Pb4Ti3VO12 in I4mm
functional: r2SCAN
shear modulus: 45 GPa
Young's modulus: 113 GPa